{"formula": "NpPd2Si2", "sg": "I4/mmm, tetragonal", "xc": "DFT (LDA)", "remark": "not the ground state", "ΔEf [eV per atom]": -0.50}
{"formula": "Au7Ag2In2", "sg": "Immm", "xc": "optB88-vdW", "remark": "doubtful: it includes the strain energy of another functional's geometry", "ΔEf [eV per atom]": -0.05}
{"formula": "Ba2ScMoO6", "sg": "Fm-3m", "xc": "RPA@r2SCAN", "remark": "doubtful: it includes the strain energy of another functional's geometry", "ΔEf [eV per atom]": -3.06}
{"formula": "Ba4CuAgSi6", "sg": "Fmm2, orthorhombic", "xc": "DFT-HSE06", "ΔEf [eV per atom]": -0.46}
{"formula": "Pt3RuNi4", "sg": "Pmm2, orthorhombic", "xc": "DFT-r2SCAN", "remark": "doubtful", "ΔEf [eV per atom]": 0.00}
{"formula": "Ca2AlGaN2", "sg": "P4mm", "xc": "DFT-r2SCAN", "ΔEf [eV per atom]": -0.92}
{"formula": "Rb2PdF3Cl", "sg": "Amm2", "xc": "SevenNet-0 (machine-learned potential)", "ΔEf [eV per atom]": -1.96}
{"formula": "ZrScTi2V2Ru2", "sg": "P-4m2", "xc": "PET-OMat-S (machine-learned potential)", "ΔEf [eV per atom]": -0.23}
{"formula": "CsSnI2Br", "sg": "Pmmm, orthorhombic", "case": "Pmmm initial structure", "xc": "DFT-PBEsol", "ΔEf [eV per atom]": -1.18}
{"formula": "Sn2Pb7Si", "sg": "Cm", "xc": "DFT-r2SCAN", "ΔEf [eV per atom]": 0.21}
{"formula": "Au2InGaSe2Te2", "sg": "C2", "xc": "SevenNet-l3i5 (machine-learned potential)", "ΔEf [eV per atom]": -0.27}
{"formula": "Lu3NiAl3Ge2", "sg": "P-62m, hexagonal", "xc": "DFT-PBEsol", "ΔEf [eV per atom]": -0.76}